According to PET-OMat-S (machine-learned potential), FeAlCa$_6$O$_2$ (No. 225) has a bulk modulus of 46 GPa.

According to PET-MAD-S 1.6 (machine-learned potential), Cu$_9$Ag (No. 12) has a bulk modulus of 128 GPa.

At the EAM (force field) level, AlAg$_6$ (No. 139) shows a bulk modulus of 100 GPa.

According to PET-MAD-S 1.6 (machine-learned potential), Pd2SeS (P42) has a bulk modulus of 115 GPa.

At the GGA-PBEsol level, Zr$_6$CdMg (No. 65) shows a bulk modulus of 94 GPa.

At the HSE06+D3(BJ) level, Al$_4$SeS$_5$ (No. 8) shows a bulk modulus of 51 GPa.

According to MACE-MPA-0 (machine-learned potential), NaK$_3$Cs$_2$I$_6$ (No. 8) has a bulk modulus of 11 GPa.

At the GGA-PBEsol level, ZnIr$_4$Nb$_3$ (No. 123) shows a bulk modulus of 263 GPa.